Task: estimate the r²SCAN result for Bi₆ZnP₂O₁₄F₂ (C2/c, no. 15).
Answer: nearest-neighbour bond length d(P–O) 1.51 Å, nearest-neighbour bond length d(P–F) 1.60 Å, nearest-neighbour bond length d(Zn–O) 1.87 Å and nearest-neighbour bond length d(Bi–O) 2.15 Å

Task: estimate the HSE06 result for SrRhV₂O₈ (P3̄m1, no. 164).
Answer: maximum absolute site-projected moment within Rh spheres 0.55 Bohr magnetons

Q: What does r²SCAN give for La₂Pt₃InSi₄ (P4̄m2, no. 115)?
A: The maximum ρλ over the transport axes is 52.9 ×10⁻¹⁶ Ω m².

Task: estimate the r2SCAN+SOC result for C₁₅H₁₄N₄O₅ (P1̄, no. 2).
Answer: valence-band spin splitting 0.00 meV, spin-splitting coefficient αVB 0.00 eV Å, magnitude of the conduction-band spin splitting 0.00 meV and spin-splitting coefficient αCB 0.00 eV Å